- α-quartz SiO₂, Hg replacing Si (Hg_{Si}), charge -1, spin 1/2, about C2 symmetry, nucleus: O with 1 Si at 1.59 Å and 1 Hg at 1.98 Å, 1.98 Å from the atom with the most spin, mean of 2 alike: DD-PBE0 on HSE06 geometries ¹⁷O hyperfine coupling (Axx + Ayy + Azz)/3 -19.5 MHz, A_dip(¹⁷O) (A∥ = A_iso + 2A_dip) -23.3 MHz, eQV_zz/h at the ¹⁷O nucleus -6.55 MHz, site spin magnetisation (Voronoi-cell integration) 0.127 electrons
- rutile TiO₂, Pd replacing Ti (Pd_{Ti}), charge +2, spin 1, about Cs symmetry, nucleus: O with 3 Ti at 1.91 to 2.10 Å, 2.7 Å from the atom with the most spin: r2SCAN on HSE06 geometries (remark: a lower, rearranged state exists; in a test radical the isotropic part was over 25% off the all-electron value) ¹⁷O hyperfine coupling (Axx + Ayy + Azz)/3 -8.04 MHz, A_dip(¹⁷O) (A∥ = A_iso + 2A_dip) 3.56 MHz
- α-Al2O3 (R-3c), La on Al's site next to interstitial Cu, charge +3, spin 1, about C1 symmetry, nucleus: O with 1 Cu at 1.92 Å and 4 Al at 1.93 to 2.14 Å, 1.92 Å from the atom with the most spin: DD-PBE0 on HSE06 geometries ¹⁷O hyperfine coupling (Axx + Ayy + Azz)/3 -19.8 MHz, A_dip(¹⁷O) (A∥ = A_iso + 2A_dip) -14.2 MHz, site spin magnetisation (Voronoi-cell integration) 0.147 electrons
- monoclinic ZrO₂, Nb replacing Zr paired with Hf replacing Zr (Nb_{Zr}–Hf_{Zr}), charge -1, spin 1, about C1 symmetry, nucleus: O with 3 Zr at 2.14 to 2.22 Å and 1 Nb at 2.27 Å, 2.27 Å from the atom with the most spin: PBEsol on HSE06 geometries ¹⁷O hyperfine coupling (Axx + Ayy + Azz)/3 1.94 MHz, A_dip(¹⁷O) (A∥ = A_iso + 2A_dip) 1.01 MHz, eQV_zz/h at the ¹⁷O nucleus -1.33 MHz, site spin magnetisation (Voronoi-cell integration) 0.046 electrons
- HfO₂ (Pca2₁), In replacing Hf (In_{Hf}), charge +1, spin 1, about C1 symmetry, nucleus: O with 3 Hf at 2.06 to 2.15 Å, 2.73 Å from the atom with the most spin: HSE06 (remark: a lower, rearranged state exists; the electron may be partly the host's own) ¹⁷O hyperfine coupling (Axx + Ayy + Azz)/3 -3.10 MHz, A_dip(¹⁷O) (A∥ = A_iso + 2A_dip) -3.88 MHz, eQV_zz/h at the ¹⁷O nucleus 1.07 MHz, quadrupole asymmetry parameter 0.59, site spin magnetisation (Voronoi-cell integration) 0.043 electrons, s-orbital spin population in the atom's PAW sphere 0.001 electrons
- B1 MgO, Na replacing Mg paired with Li replacing Mg (Na_{Mg}–Li_{Mg}), charge -1, spin 1/2, about Cs symmetry, nucleus: O with 4 Mg at 2.00 to 2.05 Å, 1 Li at 2.11 Å and 1 Na at 2.20 Å, 3.27 Å from the atom with the most spin: r2SCAN on HSE06 geometries (remark: HSE06, which gave the structure, may spread the hole too far; in a test radical the isotropic part was over 25% off the all-electron value) ¹⁷O hyperfine coupling (Axx + Ayy + Azz)/3 -8.04 MHz, A_dip(¹⁷O) (A∥ = A_iso + 2A_dip) -11.4 MHz
- HfZrO₄ (Pc), Y replacing Zr paired with N replacing O (Y_{Zr}–N_{O}), polar orthorhombic phase, Hf and Zr in alternate (001) planes, charge +3, spin 1/2, on the O site with 1 Hf and 2 Zr at a mean 2.11 Å, about C1 symmetry, nucleus: O with 1 N at 1.33 Å, 2 Hf at 2.24 to 2.25 Å and 1 Zr at 2.69 Å, 1.33 Å from the atom with the most spin: HSE06 ¹⁷O hyperfine coupling (Axx + Ayy + Azz)/3 -23.3 MHz, A_dip(¹⁷O) (A∥ = A_iso + 2A_dip) -39.4 MHz, eQV_zz/h at the ¹⁷O nucleus -11.6 MHz, quadrupole asymmetry parameter 0.55, site spin magnetisation (Voronoi-cell integration) 0.212 electrons, s-orbital spin population in the atom's PAW sphere 0.004 electrons